Compound & Symmetry & System & Method & Remark & Formation energy [eV] \\
\hline
InGa$_{6}$As$_{6}$Sb & Cm & neutral In-on-Ga antisite defect ($\mathrm{In_{Ga}}$) (site 1 of 6), 42-atom cell, μ$_{i}$ = μ$_{i}$(pure element) & HSE06 & doubtful: it includes the strain energy of another functional's geometry & 0.64 \\